(111) surface of copper with one adatom, reaction Cu* + HCl(g) + PMe3(g) → CuCl(PMe3)(g) + 0.5 H2(g) at the added Cu atom (originally bonded to 3 Cu), 1.37 nm² cell | r2SCAN+rVV10 (remark: not checked against measurements) | ΔE_rxn per atom removed (overall reaction) -1.18 eV
Mo(NH₂)F₅* dissociation to Mo(NH₂)F₄* and F* on the Mo/N termination of β-Mo₂N(001) | optB88-vdW//rev-vdW-DF2 (remark: this method puts whole depositions too far uphill) | reaction energy with each species adsorbed separately -2.15 eV
monoclinic ZrO2 (P21/c), Fe on Zr's site, in its lowest form at each charge | DD-r2SCAN (remark: not checked against measurements) | charge-state -2 relaxation volume, Fermi level pinned to the valence band edge 3.7 Å3 | defect relaxation volume in charge state -2 at EF = E_CBM 3.1 Å3
BaAlGeF (P4/nmm), r2SCAN structure | LAK + Boltzmann transport with a constant mean free path (remark: the same calculation in r2SCAN missed its lab check; the mean Hall coefficient's sign depends on the scattering that is assumed; may not be converged; so anisotropic that a polycrystal's value can lie far from the mean; numerically unsure, as it hardly conducts in one direction) | ordinary RH at 295 K (H ∥ a, low-field limit, negative if electron-like) 70.1 ×10⁻¹⁰ m³/C | initial slope dρ_H/dB of the ordinary Hall resistivity at 295 K for B ∥ c (negative if electron-like) 19.8 ×10⁻¹⁰ m³/C | 295 K ordinary Hall coeff. (low field, avg. over directions, − for electrons, + for holes) 53.3 ×10⁻¹⁰ m³/C
single Ca atom on unsupported 1H-phase WSe₂ monolayer with one W atom removed | rev-vdW-DF2 on r2SCAN+rVV10 geometries (remark: not checked against measurements; assumes that the spin changes freely; leaving the opening costs more) | Eb for penetration through the sheet, from the most stable site 2.44 eV
Fe-for-S substitution in a freestanding 2H-phase WS₂ monolayer | hybrid DFT (HSE06) (remark: a hybrid suits the metal reservoir poorly; a lower bound, as the guest's own compounds aren't counted; not checked against measurements) | E_f (q = 0, W-rich, μ_Fe = μ(bcc Fe)) 2.42 eV | E_f (q = 0, S-rich, μ_Fe = μ(bcc Fe)) 3.79 eV
amorphous InGaZnO4 (cooled at 270 K/ps) | DD-RSH-CAM (Thomas-Fermi range) (remark: a learned potential made the glass; this method's gaps are too wide, to judge by measurements; larger cells give narrower gaps) | calculated Eg with tail states 4.19 eV
atomic Ir adsorbed on the Si-terminated (011) facet of IrSi (structure type MnP), ideal cut, lowest-energy termination | RPBE + transition-state theory with r2SCAN vibrations (remark: the same calculation in r2SCAN missed its lab check on pure metals' adatoms; the perfect crystal would probably distort at 0 K; a lower path may exist; the crystal distorts easily, so it may depend on the cell) | log10 of the [100]-direction defect diffusion coefficient in cm²/s at 300 °C -15.2
a-In-Zn-O (cation ratio In:Zn = 1:1), In atom (neighbours O at 2.09, 2.12, 2.19, 2.28 and 2.32 Å; nearest metal Zn at 2.91 Å; 2.0 Å from the defect) at an O vacancy (charge +1; the missing O was bonded to 2 In and 1 Zn; nearest metals In at 1.9 Å, In at 2.0 Å, Zn at 2.1 Å, Zn at 3.4 Å and Zn at 3.4 Å) | LAK on r2SCAN geometries (remark: a learned potential made the glass; it may ionize in a larger cell; this form is never the stable one in HSE06) | s-orbital spin population in the atom's PAW sphere 0.019 electrons | p-orbital spin population in the atom's PAW sphere 0.018 electrons | d component of the site-projected spin magnetisation (PAW sphere) 0.008 electrons
reaction 7/6 [Al(N(CH3)2)3]2(g) + TiCl4(g) → TiAl(s) + 4/3 AlCl3(g) + 7/2 HN(CH3)2(g) + 7/2 CH3NCH2(g) | optB88-vdW//rev-vdW-DF2 (remark: this method missed its lab check, putting depositions too far uphill) | ΔE_elec of reaction 8.67 eV | reaction free energy ΔG(T = 200 °C, pi = 1 bar for each gas) 3.22 eV | reaction free energy ΔG(T = 300 °C, pi = 1 bar for each gas) 2.18 eV | reaction free energy ΔG(T = 400 °C, pi = 1 bar for each gas) 1.15 eV
gaseous GeCl2(OH), name: dichloro(hydroxo)germanium | binary-encounter-Bethe (BEB) theory on Hartree-Fock orbitals with an ωB97M-V threshold (remark: not checked against measurements) | rate coefficient for ionization by electron impact (Maxwell–Boltzmann distribution, k_BT_e = 2 eV) 1.8e-16 m³/s | rate coefficient for ionization by electron impact (Maxwell–Boltzmann distribution, k_BT_e = 3 eV) 1.7e-15 m³/s | rate coefficient for ionization by electron impact (Maxwell–Boltzmann distribution, k_BT_e = 5 eV) 1.2e-14 m³/s | rate coefficient for ionization by electron impact (Maxwell–Boltzmann distribution, k_BT_e = 10 eV) 6.9e-14 m³/s
wurtzite Al₀.₈₆Sc₀.₁₄N(0001) capacitor with Ru(0001) electrodes under short-circuit boundary conditions, 8 cation planes thick, ordered alloy with zigzag chains of the rarer cation, hcp Ru strained to fit the film, abrupt single-domain model, planes counted from the interface that the polarization points away from | r2SCAN+rVV10 (remark: not checked against measurements) | layer-resolved out-of-plane cation–anion polar shift (cation layer 1) 0.55 Å | layer-resolved out-of-plane cation–anion polar shift (cation layer 2) 0.56 Å | layer-resolved out-of-plane cation–anion polar shift (cation layer 3) 0.56 Å | layer-resolved out-of-plane cation–anion polar shift (cation layer 4) 0.56 Å | layer-resolved out-of-plane cation–anion polar shift (cation layer 5) 0.56 Å | layer-resolved out-of-plane cation–anion polar shift (cation layer 6) 0.56 Å
CF2C(O)O adsorbed on Ir(111) | rev-vdW-DF2 (remark: this method missed its lab check) | formation energy relative to H₂O(g), CH₄(g), HF(g) and H₂(g) 3.99 eV
the gas-phase reaction Ge(NEt2)2 → Ge(NEt2) + NEt2 | PBE0-D3(BJ) (remark: not checked against measurements) | BDE at 298 K 263.5 kJ mol⁻¹ | ΔS of reaction at T = 298 K and p = 1 bar 200 J/(mol K)
an extra La atom in amorphous silicon oxycarbide with 9% C and no H, mean over cells' lowest sites | DFT (r2SCAN) (remark: not checked against measurements; the glass is a bond-switching model) | (+/0) thermodynamic transition level above the valence band edge 4.01 eV
surface reaction Al(N(CH₃)₂)(ads) + H(ads) → Al(ads) + HN(CH₃)₂(ads) on CoAl(110) with Al/Co termination | rev-vdW-DF2 (remark: the saddle is only one stage's, and another may be higher; DFT didn't follow the whole path) | dTS(Al-N), breaking bond 3.61 Å | length of the forming N-H bond in the transition state 1.03 Å | modulus of the imaginary harmonic frequency of the transition structure on a rigid slab 94 cm⁻¹ | net Bader charge of the adsorbate at the transition state 0.79 e | ZPE difference between transition state and initial state 0.13 eV